* monoclinic-phase HfO$_2$($\bar{1}$11) without adsorbates, one impact of a neutral 25 eV F atom, incident along the normal, aimed at a point 0.1 Å from the highest Hf atom, on a line that passes 1.69 Å from O at the top and 0.10 Å from Hf 0.9 Å below the top, slab at 0 K, depths below the host's highest atom, negative above it: r²SCAN molecular dynamics (remark: the pseudopotentials make the closest collision's repulsion too high; one trajectory, not a mean) instantaneous penetration depth of the projectile at 23.9 fs -0.72 Å, instantaneous penetration depth of the projectile at 28.7 fs -1.35 Å, instantaneous penetration depth of the projectile at 33.6 fs -1.97 Å, instantaneous penetration depth of the projectile at 38.7 fs -2.59 Å